When cuprous phosphate [P-43m] is calculated with PBEsol, the mean atomic volume is 11.0 Å^3/atom.

We ran r2SCAN on Ta4RhAu3 [I4/mmm] and found that its mean atomic volume is 16.7 Å^3/atom.

We ran r2SCAN on Sc2Cu3RhSi4 [C222] and found that its E_f is -0.65 eV atom⁻¹.

When HfZrMoCu [F-43m] is calculated with r2SCAN, the density is 10.09 g/cm3, the mean nearest-neighbour distance is 2.842 angstrom, the unit-cell edge length a is 6.562 angstrom and the mean bond length between the Cu site and its 8 nearest neighbours is 2.842 angstrom.

We ran PBEsol on InAl2N3 [Cmc21] and found that its G_Hill is 95.27 GPa, its Hill Young's modulus EH is 242.8 GPa, its Poisson's ratio from the Hill-averaged bulk and shear moduli is 0.274, its estimated Vickers hardness (empirical correlation) is 14.39 GPa and its longitudinal wave velocity of the polycrystalline aggregate is 7.895 km/s.

When Sc2S [P-3m1] (ε_[1-100] = +2.4%, uniaxial) is calculated with PBEsol, the near-Fermi-level density of states (DOS, window half-width ≈ 0.2 eV) is 0.973 states/eV per atom, the Fermi-surface average of vF is 2.207 10⁵ m/s, the energy relative to the unstrained structure is 3.951 meV/atom and the uniaxial stress σ (positive in tension) is 2.419 GPa.

We ran PET-OMAD-S (machine-learned potential) on calcite-type indium(III) borate and found that its G_Hill is 74.07 GPa, its Hill Young's modulus EH is 192.7 GPa, its elastic stiffness c11 is 319.7 GPa, its elastic stiffness c12 is 134.3 GPa, its elastic stiffness c13 is 105.6 GPa and its elastic stiffness c33 is 185.9 GPa.

We ran HSE06 on Na2Al2Po3Te [Fmm2] and found that its computed band gap Eg is 1.60 eV.